First-principles data

| Crystal | Space group | System | Method | Remark | Result |
|---|---|---|---|---|---|
| α-Al2O3 | R-3c | Cl_{O}-v_{O} pair, charge 0, spin 1/2, about C1 symmetry, nucleus: Al with 2 O at 1.85 to 1.93 Å and 1 Cl at 2.27 Å, with the most spin | HSE | - | quadrupole coupling eQVzz/h of ²⁷Al 14.8 MHz; field-gradient asymmetry η 0.41; net spin on the atom (in its Voronoi cell) 0.278 electrons; net s spin on the atom (in its PAW sphere) 0.004 electrons; net p spin on the atom (in its PAW sphere) 0.107 electrons; net d spin on the atom (in its PAW sphere) 0.028 electrons |
| wurtzite AlN | - | H_{i}, charge 0, spin 1/2, about C3v symmetry, nucleus: Al with 4 N at 1.89 Å, 3.8 Å from the atom with the most spin, mean of 3 alike | DD-PBE0 on HSE06 geometries | this charge is never the stable one | quadrupole coupling eQVzz/h of ²⁷Al 1.55 MHz; net spin on the atom (in its Voronoi cell) 0.003 electrons |
| m-HfO2 | - | Al_{Hf}, charge +1, spin 1, about C1 symmetry, nucleus: Al with 6 O at 1.84 to 2.10 Å, part of the defect, 2.1 Å from the atom with the most spin | PBEsol on HSE06 geometries | a lower, rearranged state exists | quadrupole coupling eQVzz/h of ²⁷Al 5.24 MHz; net spin on the atom (in its Voronoi cell) -0.008 electrons |